Computed values

Crystal & Case & Method & Remark & Result \\
\hline
amorphous gallium zinc oxide with an atomic Ga:Zn ratio of 5:1 & O atom (bonded to 3 Ga; 3.47 Å from the defect) at interstitial H (charge -1; as a hydroxyl; nearest metals Ga at 2.3 Å, Ga at 2.5 Å, Ga at 2.6 Å, Zn at 2.7 Å and Ga at 2.9 Å) & LAK on r²SCAN geometries & such values missed their lab check; a learned potential made the glass; metals trap two of the electrons & ¹⁷O quadrupole coupling constant (C_Q) 4.72 MHz \\
amorphous indium zinc oxide with an atomic In:Zn ratio of 2:1 & O atom (neighbours In at 2.04 Å (which has 4 O), In at 2.11 Å (5 O), In at 2.30 Å (5 O), In at 2.35 Å (6 O); 2.62 Å from the defect) at an O vacancy holding one H (charge +1; as H on metal; the missing O was bonded to 3 In and 1 Zn; nearest metals In at 1.9 Å, In at 2.3 Å, In at 2.3 Å, Zn at 2.7 Å and In at 3.3 Å) & LAK on r²SCAN geometries & such values missed their lab check; a learned potential made the glass & ¹⁷O quadrupole coupling constant (C_Q) -1.69 MHz; EFG asymmetry parameter η 0.78 \\
a-In–Ga–Zn–O with cation ratio In:Ga:Zn = 2:3:1 & O atom (bonded to 2 Ga at 1.80 to 1.81 Å), pristine, quenched model 5 & r²SCAN with semicore states & such values missed their lab check; a learned potential made the glass & ¹⁷O quadrupole coupling constant (C_Q) -4.82 MHz \\
amorphous In-Ga-Zn oxide (In:Ga:Zn = 1:2:1) & O atom (bonded to 2 Ga and 1 Zn; 2.79 Å from the defect) at interstitial H (charge +1; as a hydroxyl; nearest metals Zn at 2.4 Å, Ga at 2.5 Å, In at 2.7 Å, Zn at 2.8 Å and Zn at 2.9 Å) & HSE06 on r²SCAN geometries & such values missed their lab check; a learned potential made the glass & ¹⁷O quadrupole coupling constant (C_Q) 4.49 MHz \\
a-In–Ga–Zn–O with cation ratio In:Ga:Zn = 3:2:1 & O atom (neighbours In at 2.04 Å (which has 5 O), In at 2.07 Å (5 O), In at 2.28 Å (7 O); 3.88 Å from the defect) at an O vacancy with one H 2.9 Å away (charge -1; as H on metal; the missing O was bonded to 1 In, 1 Ga and 2 Zn; the metals nearest to the vacant site are Ga at 1.7 Å, In at 1.9 Å, Zn at 2.2 Å, Zn at 2.3 Å and In at 3.6 Å) & LAK on r²SCAN geometries & such values missed their lab check; a learned potential made the glass; it may ionize in a larger cell; metals trap two of the electrons, and in HSE06 such forms are almost never as stable as charge +1 & ¹⁷O quadrupole coupling constant (C_Q) 5.30 MHz; EFG asymmetry parameter η 0.39 \\
reduced-density amorphous InGaZnO4 (ρ = 5.53 g cm⁻³) & O atom (bonded to 1 In, 1 Ga and 1 Zn; 3.03 Å from the defect) at two interstitial H from a split H2 (charge 0; as one H on metal and a hydroxyl; the metals nearest to either H are Zn at 1.7 Å, Zn at 1.7 Å, Zn at 2.3 Å, Ga at 2.4 Å and Ga at 2.6 Å) & LAK on r²SCAN geometries & such values missed their lab check; a learned potential made the glass & ¹⁷O quadrupole coupling constant (C_Q) 3.36 MHz \\
a-In–Ga–Zn–O with cation ratio In:Ga:Zn = 10:1:1 & O atom (bonded to 2 In and 2 Zn; 3.84 Å from the defect) at interstitial H (charge -1; as a hydroxyl; nearest metals In at 2.7 Å, In at 2.8 Å, Zn at 2.9 Å, In at 3.2 Å and In at 3.3 Å) & DFT-r2SCAN & such values missed their lab check; a learned potential made the glass; it may ionize in a larger cell; metals trap two of the electrons, and in HSE06 such forms are almost never as stable as charge +1 & ¹⁷O quadrupole coupling constant (C_Q) -2.32 MHz; EFG asymmetry parameter η 0.71 \\
amorphous indium zinc oxide with an atomic In:Zn ratio of 1:1 & O atom (bonded to 3 In and 1 Zn; 3.36 Å from the defect) at an O vacancy with one H 2.3 Å away (charge -1; as H on metal; the missing O was bonded to 1 In and 3 Zn; the metals nearest to the vacant site are In at 1.5 Å, Zn at 1.7 Å, Zn at 1.9 Å, Zn at 2.4 Å and Zn at 3.4 Å) & HSE06 on r²SCAN geometries & such values missed their lab check; a learned potential made the glass; it may ionize in a larger cell; metals trap two of the electrons, and in HSE06 such forms are almost never as stable as charge +1 & ¹⁷O quadrupole coupling constant (C_Q) -1.63 MHz \\
amorphous indium zinc oxide with an atomic In:Zn ratio of 5:1 & O atom (bonded to 1 In and 3 Zn; 3.29 Å from the defect) at an O vacancy (charge +2; the missing O was bonded to 2 In and 1 Zn; nearest metals Zn at 2.1 Å, In at 2.5 Å, In at 2.5 Å, Zn at 2.6 Å and In at 3.4 Å) & DFT-r2SCAN & such values missed their lab check; a learned potential made the glass & ¹⁷O quadrupole coupling constant (C_Q) 1.17 MHz; EFG asymmetry parameter η 0.53 \\
non-crystalline In2O3 & O atom (bonded to 4 In at 2.13 to 2.30 Å), pristine, quenched model 6 & LAK on r²SCAN geometries & such values missed their lab check; a learned potential made the glass & ¹⁷O quadrupole coupling constant (C_Q) 2.49 MHz \\
amorphous indium gallium oxide with an atomic In:Ga ratio of 3:1 & O atom (bonded to 1 In and 2 Ga at 1.83 to 2.21 Å), pristine, quenched model 6 & LAK on r²SCAN geometries & such values missed their lab check; a learned potential made the glass & ¹⁷O quadrupole coupling constant (C_Q) 5.53 MHz \\
amorphous gallium zinc oxide with an atomic Ga:Zn ratio of 1:5 & O atom (bonded to 4 Zn; 3.37 Å from the defect) at an O vacancy holding two H (charge +2; as one H on metal and a hydroxyl; the missing O was bonded to 1 Ga and 3 Zn; nearest metals Ga at 1.7 Å, Zn at 2.1 Å, Zn at 2.1 Å, Zn at 2.3 Å and Zn at 3.4 Å) & DFT-r2SCAN & such values missed their lab check; a learned potential made the glass; the sign means little, as η is near 1 & ¹⁷O quadrupole coupling constant (C_Q) 2.43 MHz; EFG asymmetry parameter η 0.95 \\
amorphous indium gallium oxide with an atomic In:Ga ratio of 2:1 & O atom (bonded to 3 In and 1 Ga; 3.67 Å from the defect) at two interstitial H from a split H2 (charge 0; as one H on metal and a hydroxyl; the metals nearest to either H are In at 1.7 Å, Ga at 2.5 Å, In at 2.7 Å, In at 2.8 Å and In at 3.0 Å) & LAK on r²SCAN geometries & such values missed their lab check; a learned potential made the glass & ¹⁷O quadrupole coupling constant (C_Q) 2.03 MHz \\
amorphous In-Ga-Zn oxide (In:Ga:Zn = 5:1:6) & O atom (bonded to 1 In and 3 Zn; 3.33 Å from the defect) at interstitial H (charge -1; as a hydroxyl; nearest metals Zn at 2.5 Å, Zn at 2.6 Å, Ga at 2.6 Å, Zn at 2.7 Å and Zn at 3.0 Å) & HSE06 on r²SCAN geometries & such values missed their lab check; a learned potential made the glass; it may ionize in a larger cell; metals trap two of the electrons, and in HSE06 such forms are almost never as stable as charge +1; includes a lasting rearrangement of the glass & ¹⁷O quadrupole coupling constant (C_Q) -1.69 MHz \\
amorphous In-Ga-Zn oxide (In:Ga:Zn = 2:1:3) & O atom (bonded to 2 In, 1 Ga and 1 Zn; 2.83 Å from the defect) at interstitial H (charge +1; as a hydroxyl; nearest metals Ga at 2.5 Å, In at 2.5 Å, Ga at 2.8 Å, Zn at 2.9 Å and In at 2.9 Å) & LAK on r²SCAN geometries & such values missed their lab check; a learned potential made the glass; the sign means little, as η is near 1 & ¹⁷O quadrupole coupling constant (C_Q) 2.68 MHz \\
amorphous gallium zinc oxide with an atomic Ga:Zn ratio of 2:1 & O atom (bonded to 2 Ga and 1 Zn at 1.82 to 2.01 Å) (the higher in coupling of 2 such), pristine, quenched model 7 & LAK on r²SCAN geometries & such values missed their lab check; a learned potential made the glass & ¹⁷O quadrupole coupling constant (C_Q) 4.78 MHz \\
amorphous gallium zinc oxide with an atomic Ga:Zn ratio of 1:2 & O atom (bonded to 2 Ga and 2 Zn; 2.03 Å from the defect) at an O vacancy (charge +2; the missing O was bonded to 1 Ga and 3 Zn; nearest metals Zn at 2.1 Å, Ga at 2.3 Å, Zn at 2.5 Å, Zn at 2.7 Å and Zn at 2.9 Å) & DFT-r2SCAN & such values missed their lab check; a learned potential made the glass; includes a lasting rearrangement of the glass & ¹⁷O quadrupole coupling constant (C_Q) 4.67 MHz; EFG asymmetry parameter η 0.63 \\
a-In–Ga–Zn–O with cation ratio In:Ga:Zn = 3:1:1 & O atom (bonded to 4 In; 2.47 Å from the defect) at an O vacancy holding one H (charge -1; as H on metal; the missing O was bonded to 3 In and 1 Ga; nearest metals Ga at 1.6 Å, In at 1.8 Å, In at 2.3 Å, In at 2.7 Å and In at 3.4 Å) & LAK on r²SCAN geometries & such values missed their lab check; a learned potential made the glass; metals trap two of the electrons, and in HSE06 such forms are almost never as stable as charge +1 & ¹⁷O quadrupole coupling constant (C_Q) 2.57 MHz \\
amorphous In-Zn oxide (In:Zn = 1:2) & O atom (bonded to 2 In and 2 Zn at 1.97 to 2.34 Å), defect-free, quenched sample 7 & r²SCAN with semicore states & such values missed their lab check; a learned potential made the glass; the sign means little, as η is near 1 & ¹⁷O quadrupole coupling constant (C_Q) 2.14 MHz \\
amorphous In-Ga oxide (In:Ga = 1:5) & O atom (bonded to 1 In and 2 Ga; 2.60 Å from the defect) at interstitial H (charge -1; as H on metal; nearest metals Ga at 1.5 Å, In at 2.3 Å, Ga at 2.3 Å, Ga at 3.5 Å and Ga at 3.5 Å) & DFT-r2SCAN & such values missed their lab check; a learned potential made the glass; usually not the lowest form at this charge; includes a lasting rearrangement of the glass & ¹⁷O quadrupole coupling constant (C_Q) 5.45 MHz; EFG asymmetry parameter η 0.11 \\
amorphous In-Ga-Zn oxide (In:Ga:Zn = 4:1:1) & O atom (bonded to 2 In and 1 Ga; 3.69 Å from the defect) at an O vacancy (charge +2; the missing O was bonded to 2 In and 1 Ga; nearest metals In at 2.0 Å, Ga at 2.1 Å, In at 2.7 Å, Zn at 3.1 Å and Ga at 3.1 Å) & DFT-r2SCAN & such values missed their lab check; a learned potential made the glass & ¹⁷O quadrupole coupling constant (C_Q) 4.71 MHz; EFG asymmetry parameter η 0.70 \\
a-In–Ga–Zn–O with cation ratio In:Ga:Zn = 1:4:1 & O atom (bonded to 1 In and 2 Ga; 3.14 Å from the defect) at an O vacancy (charge 0; the missing O was bonded to 2 Ga and 1 Zn; nearest metals Zn at 1.3 Å, Ga at 1.5 Å, Ga at 2.9 Å, Ga at 3.2 Å and Ga at 3.3 Å) & LAK on r²SCAN geometries & such values missed their lab check; a learned potential made the glass; the sign means little, as η is near 1 & ¹⁷O quadrupole coupling constant (C_Q) -3.49 MHz \\
amorphous indium gallium oxide with an atomic In:Ga ratio of 1:1 & O atom (bonded to 3 Ga; 2.63 Å from the defect) at an O vacancy with one H 2.4 Å away (charge -1; as H on metal; the missing O was bonded to 1 In and 2 Ga; the metals nearest to the vacant site are Ga at 1.3 Å, In at 1.9 Å, Ga at 2.2 Å, Ga at 3.6 Å and In at 3.6 Å) & LAK on r²SCAN geometries & such values missed their lab check; a learned potential made the glass; metals trap two of the electrons, and in HSE06 such forms are almost never as stable as charge +1; the sign means little, as η is near 1 & ¹⁷O quadrupole coupling constant (C_Q) 5.03 MHz \\
amorphous Ga-Zn oxide (Ga:Zn = 1:1) & O atom (bonded to 2 Ga and 2 Zn; to 2 Ga and 1 Zn without the defect; 3.73 Å from the defect) at an O vacancy (charge +2; the missing O was bonded to 1 Ga and 3 Zn; nearest metals Ga at 2.1 Å, Zn at 2.7 Å, Zn at 2.8 Å, Zn at 2.9 Å and Ga at 3.2 Å) & DFT-r2SCAN & such values missed their lab check; a learned potential made the glass; includes a lasting rearrangement of the glass & ¹⁷O quadrupole coupling constant (C_Q) -2.70 MHz; EFG asymmetry parameter η 0.37 \\
amorphous Ga2O3 & O atom (bonded to 3 Ga; 2.94 Å from the defect) at an O vacancy holding two H (charge +2; as one H on metal and a hydroxyl; the missing O was bonded to 3 Ga; nearest metals Ga at 1.8 Å, Ga at 1.9 Å, Ga at 2.3 Å, Ga at 3.0 Å and Ga at 3.7 Å) & HSE06 on r²SCAN geometries & such values missed their lab check; a learned potential made the glass & ¹⁷O quadrupole coupling constant (C_Q) 6.35 MHz \\
amorphous In-Ga oxide (In:Ga = 1:2) & O atom (bonded to 2 In and 1 Ga; 3.97 Å from the defect) at interstitial H (charge -1; as H on metal; nearest metals In at 1.8 Å, In at 1.9 Å, Ga at 2.6 Å, Ga at 3.0 Å and Ga at 3.1 Å) & LAK on r²SCAN geometries & such values missed their lab check; a learned potential made the glass; usually not the lowest form at this charge; includes a lasting rearrangement of the glass & ¹⁷O quadrupole coupling constant (C_Q) 3.10 MHz \\
amorphous In-Ga-Zn oxide (In:Ga:Zn = 1:3:6) & O atom (bonded to 1 In and 3 Zn; 3.24 Å from the defect) at an O vacancy (charge 0; the missing O was bonded to 4 Zn; nearest metals Zn at 1.6 Å, Zn at 1.8 Å, Zn at 1.9 Å, Zn at 2.6 Å and Ga at 3.5 Å) & HSE06 on r²SCAN geometries & such values missed their lab check; a learned potential made the glass & ¹⁷O quadrupole coupling constant (C_Q) -1.07 MHz \\
a-In–Ga–Zn–O with cation ratio In:Ga:Zn = 2:1:1 & O atom (bonded to 1 In, 1 Ga and 1 Zn; to 1 In, 1 Ga and 2 Zn without the defect; 2.56 Å from the defect) at interstitial H (charge -1; as H on metal; nearest metals In at 1.8 Å, In at 1.9 Å, Zn at 2.7 Å, Zn at 3.0 Å and In at 3.2 Å) & LAK on r²SCAN geometries & such values missed their lab check; a learned potential made the glass; usually not the lowest form at this charge & ¹⁷O quadrupole coupling constant (C_Q) 4.88 MHz \\